* V2Nb in Fd-3m, #227, point defect Va_Nb^0, 24-atom supercell: DFT (PBEsol) (remark: doubtful: the average over energy may be far from the value at the Fermi level itself, and can even change the other way) density of states within about 0.4 eV of the Fermi level 1.331 states/eV per atom